1. ScNaS<sub>2</sub> in R-3m, no. 166: rSCAN (remark: doubtful: it includes the strain energy of another functional's geometry) formation enthalpy -2.04 eV atom⁻¹
2. NbSi<sub>5</sub>C<sub>6</sub> in P3m1, no. 156: vdW-DF-cx near-Fermi-level density of states (DOS, window half-width ≈ 0.4 eV) 0.201 states/eV per atom
3. B<sub>3</sub>GaP<sub>4</sub> in P3m1, no. 156: r2SCAN+D4+SOC V/N 13.4 Å³ per atom
4. half-Heusler ScPdBi: r²SCAN (remark: without LO-TO splitting) highest-frequency Γ mode without LO–TO splitting 192 cm-1
5. LiTcF<sub>6</sub> in Fm-3m, no. 225: MS1 near-Fermi-level density of states (DOS, window half-width ≈ 0.2 eV) 1.694 states/eV per atom
6. Hf<sub>3</sub>Ge<sub>3</sub>N<sub>8</sub> in R-3m, no. 166: SevenNet-0 (machine-learned potential) shear modulus (VRH average) 80.81 GPa, Young's modulus E in the Hill approximation 216.6 GPa, maximum zone-centre phonon frequency ω<sub>max</sub> of the modelled cell 829.7 cm-1, mixing enthalpy with respect to Fd-3m Ge<sub>3</sub>N<sub>4</sub> and Fd-3m Hf<sub>3</sub>N<sub>4</sub> 110.7 meV per atom, VRH Poisson's ratio 0.340, longitudinal acoustic velocity (polycrystalline average) 6.207 km s⁻¹
7. Ti<sub>3</sub>Zn<sub>2</sub>Cd in Cmmm, no. 65, on the lattice of Ti3Zn2Ga: GGA-PBEsol near-Fermi-level density of states (DOS, window half-width ≈ 0.2 eV) 1.103 states/eV per atom, near-E<sub>F</sub> spin polarization -2.41 %, largest atomic spin magnetic moment 0.219 μ_B
8. Y<sub>6</sub>SbO<sub>12</sub> in R-3, no. 148: r²SCAN formation enthalpy -3.39 eV atom⁻¹